Within GGA-PBE, Mn4Co2CuAuAl8 [Fmmm] (remark: doubtful: it includes the strain energy of another functional's geometry) is found to have a Mn2CoAuAl4–Mn2CoCuAl4 mixing energy (Pmmm endmembers as reference) of -1.332 meV atom⁻¹.